1. SiMe2Cl2 adsorbed on hydroxylated monoclinic HfO2(-111), with 2.3 terminal OH and 2.3 bridging OH per nm², coverage 0.76 per nm², reacted: split into SiC2H6Cl (on Hf and O) and Cl (on Hf), 1 Si-Cl bond opened: r²SCAN+rVV10 (remark: not checked against measurements; other products may be lower) reactive adsorption energy relative to the gas-phase molecule (negative = exothermic) -2.30 eV
2. Ta(110) with adsorbed Cl2 and no other surface species or termination layer, coverage 0.81 per nm², reacted: split into 2 × Cl (on Ta), 1 Cl-Cl bond opened: r²SCAN+rVV10 (remark: this method missed its lab check) reactive adsorption energy relative to the gas-phase molecule (negative = exothermic) -7.43 eV
3. acetylacetone (enol) adsorbed on α-cristobalite SiO2(101) with 2.4 OSiMe3 and 2.4 OH per nm², coverage 0.61 per nm², reacted: C6H11O2 (with CH3 from the surface, on Si), 1 O-H bond opened and 1 O-H bond formed: RPBE-D3//r²SCAN+rVV10 (remark: not checked against measurements; one of several forms of this termination; other products may be lower) reactive adsorption energy relative to the gas-phase molecule (negative = exothermic) -0.96 eV
4. Ta(NMe2)5 adsorbed on bare RuAl(110), coverage 1.00 per nm², reacted: split into TaC8H24N4 (on Al and Ru), C2H5N (on Al and Ru) and H (on Ru), 1 Ta-N and 1 C-H bonds opened: vdW-DF2 (remark: the same calculation in r2SCAN+rVV10 missed its lab check; other products may be lower) reactive adsorption energy relative to the gas-phase molecule (negative = exothermic) -0.64 eV
5. Cu(111) with adsorbed Cl2 and no other surface species or termination layer, coverage 1.14 per nm², reacted: split into 2 × Cl (on Cu), 1 Cl-Cl bond opened: RPBE (remark: the same calculation in r2SCAN+rVV10 missed its lab check) reactive adsorption energy relative to the gas-phase molecule (negative = exothermic) -3.27 eV
6. SiMe3Cl adsorbed on hydroxylated wurtzite ZnO(0001), with 5.6 bridging OH per nm², coverage 0.92 per nm², reacted: split into SiC3H9 (on O) and Cl (on Zn), 1 Si-Cl bond opened: rev-vdW-DF2//r²SCAN+rVV10 (remark: not checked against measurements; the slab has an unscreened polarization field; other products may be lower) reactive adsorption energy relative to the gas-phase molecule (negative = exothermic) -2.54 eV
7. SnF4 adsorbed on the hydroxylated α-Al2O3 (0001) surface (15.3 bridging OH nm⁻²), coverage 0.73 per nm², reacted: split into SnOHF3 (with OH from the surface, on O) and F (on Al), 1 Sn-F bond opened: r²SCAN+rVV10 (remark: not checked against measurements; other products may be lower) reactive adsorption energy relative to the gas-phase molecule (negative = exothermic) -2.53 eV
8. hexafluorobutadiene adsorbed on Ru(0001), with a full layer of H in fcc hollows, coverage 0.99 per nm², reacted: C4HF6 (with H from the surface, on Ru), 1 C-F bond opened and 1 C-F bond formed: r²SCAN+rVV10 (remark: not checked against measurements; other products may be lower) reactive adsorption energy relative to the gas-phase molecule (negative = exothermic) -1.79 eV
9. SF4 on clean anatase TiO2(101), coverage 0.86 per nm², reacted: split into SF3 (on O) and F (on Ti), 1 S-F bond opened: rev-vdW-DF2//r²SCAN+rVV10 (remark: not checked against measurements) reactive adsorption energy relative to the gas-phase molecule (negative = exothermic) -0.92 eV
10. XeF2 on the Ti-ended clean TiN(111) slab, coverage 1.08 per nm², reacted: split into Xe (on Ti) and 2 × F (on Ti), 2 Xe-F bonds opened: vdW-DF2 (remark: the same calculation in r2SCAN+rVV10 missed its lab check) reactive adsorption energy relative to the gas-phase molecule (negative = exothermic) -9.73 eV
11. NF3 on clean AlN(10-10), coverage 1.08 per nm², reacted: split into N (on N) and 3 × F (on Al), 3 F-N bonds opened: r²SCAN+rVV10 (remark: not checked against measurements; other products may be lower) reactive adsorption energy relative to the gas-phase molecule (negative = exothermic) -10.72 eV
12. AlMe3 adsorbed on bare Mo(110), coverage 0.89 per nm², reacted: split into AlC2H6 (on Mo) and CH3 (on Mo), 1 Al-C bond opened: vdW-DF2 (remark: the same calculation in r2SCAN+rVV10 missed its lab check; counts from the monomer, though the vapour can be largely dimers; other products may be lower) reactive adsorption energy relative to the gas-phase molecule (negative = exothermic) -1.13 eV
13. HBr on an unpassivated Si0.5Ge0.5(100) film surface, buckled dimers, primitive (2×2) reconstruction, coverage 0.82 per nm², reacted: split into Br (on Si) and H (on Ge), 1 Br-H bond opened: ωB97M-V//r²SCAN+rVV10 (remark: the same calculation in r2SCAN+rVV10 missed its lab check; one random arrangement of the alloy; other products may be lower) reactive adsorption energy relative to the gas-phase molecule (negative = exothermic) -2.64 eV
14. NH3/GaN(0001) with OH and H2O on the top-layer Ga atoms in a 3:1 ratio, coverage 0.95 per nm², reacted: NH4 (with H from the surface, unbound): ωB97M-V//r²SCAN+rVV10 (remark: not checked against measurements; the slab has an unscreened polarization field; the surface is metastable, as it has a lower form; other products may be lower) reactive adsorption energy relative to the gas-phase molecule (negative = exothermic) -0.84 eV
15. WF6 on fluorinated cubic bixbyite In2O3(111) with F_br at 3.4 nm⁻², coverage 0.56 per nm², reacted: split into WF5 (on In and O) and F (on In), 1 W-F bond opened: ωB97M-V//r²SCAN+rVV10 (remark: not checked against measurements; other products may be lower) reactive adsorption energy relative to the gas-phase molecule (negative = exothermic) -2.21 eV
16. Si(nPr)Cl3 adsorbed on bare Co(0001), coverage 1.19 per nm², reacted: split into SiC3H7Cl (on Co) and 2 × Cl (on Co), 2 Si-Cl bonds opened: r²SCAN+rVV10 (remark: this method missed its lab check; other products may be lower) reactive adsorption energy relative to the gas-phase molecule (negative = exothermic) -2.73 eV
17. ZnMe2 adsorbed on bare NiAl(110), coverage 1.08 per nm², reacted: split into ZnCH3 (on Al and Ni) and CH3 (on Al and Ni), 1 Zn-C bond opened: vdW-DF2 (remark: the same calculation in r2SCAN+rVV10 missed its lab check; other products may be lower) reactive adsorption energy relative to the gas-phase molecule (negative = exothermic) -0.58 eV
18. HCl on β-Si3N4(0001) with surface coverages of 6.0 NH2/nm² and 6.0 NH/nm², coverage 0.67 per nm², reacted: split into Cl (unbound) and H (on N), 1 Cl-H bond opened: rev-vdW-DF2//r²SCAN+rVV10 (remark: not checked against measurements; other products may be lower) reactive adsorption energy relative to the gas-phase molecule (negative = exothermic) -0.95 eV
19. Ti(NMe2)4 adsorbed on Si(100)-(2×1), with one F on each dimer atom, coverage 0.85 per nm², reacted: split into TiC6H18N3F (with F from the surface, unbound) and C2H6N (on Si), 1 Ti-N bond opened: RPBE-D3//r²SCAN+rVV10 (remark: not checked against measurements; other products may be lower) reactive adsorption energy relative to the gas-phase molecule (negative = exothermic) -1.43 eV
20. HF adsorbed on the amorphous InGaZnO4 surface carrying 6.9 OH per square nanometre, coverage 0.86 per nm², reacted: split into F (on Ga) and H (on O), 1 F-H bond opened: RPBE-D3//r²SCAN+rVV10 (remark: not checked against measurements; one small patch, and a learned potential made the glass; the surface is metastable, as it has a lower form; other products may be lower) reactive adsorption energy relative to the gas-phase molecule (negative = exothermic) -1.56 eV
21. CF3 adsorbed on a bare NiSi(010) slab, Pnma convention with the shortest lattice constant along b, coverage 0.89 per nm², reacted: split into CF2 (on Si) and F (on Si), 1 C-F bond opened: rev-vdW-DF2 (remark: not checked against measurements; the thin slab distorts; the surface is metastable, as it has a lower form; other products may be lower) reactive adsorption energy relative to the gas-phase molecule (negative = exothermic) -3.96 eV
22. adsorbed W(CO)6 on unpassivated Ge(100) with a p(2×2) buckled-dimer reconstruction, coverage 0.78 per nm², reacted: split into WC5O5 (on Ge) and CO (on Ge), 1 W-C bond opened: ωB97M-V//r²SCAN+rVV10 (remark: the same calculation in r2SCAN+rVV10 missed its lab check; other products may be lower) reactive adsorption energy relative to the gas-phase molecule (negative = exothermic) -1.16 eV
23. Cl2 on clean Cu2O(111), coverage 0.81 per nm², reacted: split into 2 × Cl (on Cu), 1 Cl-Cl bond opened: RPBE-D3//r²SCAN+rVV10 (remark: not checked against measurements; the gap nearly closes, so it's sensitive to the cell and method; distant slab atoms move, so it may depend on the cell's size; the surface is metastable, as it has a lower form) reactive adsorption energy relative to the gas-phase molecule (negative = exothermic) -3.77 eV
24. SiMe3Cl adsorbed on hydroxylated monoclinic ZrO2(-111), with 4.5 bridging OH per nm², coverage 0.75 per nm², reacted: split into SiC3H9 (on O) and Cl (on Zr), 1 Si-Cl bond opened: ωB97M-V//r²SCAN+rVV10 (remark: not checked against measurements; other products may be lower) reactive adsorption energy relative to the gas-phase molecule (negative = exothermic) -2.01 eV
25. W(110) with adsorbed SiCl4 and no other surface species or termination layer, coverage 0.88 per nm², reacted: split into SiCl (on W) and 3 × Cl (on W), 3 Si-Cl bonds opened: rev-vdW-DF2 (remark: the same calculation in r2SCAN+rVV10 missed its lab check; other products may be lower) reactive adsorption energy relative to the gas-phase molecule (negative = exothermic) -5.02 eV
26. HfBr4 adsorbed on bare θ-TaN(0001), ending in Ta, coverage 1.12 per nm², reacted: split into HfBr2 (on Ta) and 2 × Br (on Ta), 2 Br-Hf bonds opened: vdW-DF2 (remark: the same calculation in r2SCAN+rVV10 missed its lab check; the surface is metastable, as it has a lower form; other products may be lower) reactive adsorption energy relative to the gas-phase molecule (negative = exothermic) -2.95 eV
27. HfCl4 on GaAs(110) with every top Ga capped by one OH and every top As capped by one H, coverage 0.74 per nm², reacted: split into HfCl3 (on O) and Cl (on Ga), 1 Hf-Cl bond opened: RPBE-D3//r²SCAN+rVV10 (remark: not checked against measurements; the surface is metastable, as it has a lower form; other products may be lower) reactive adsorption energy relative to the gas-phase molecule (negative = exothermic) -1.77 eV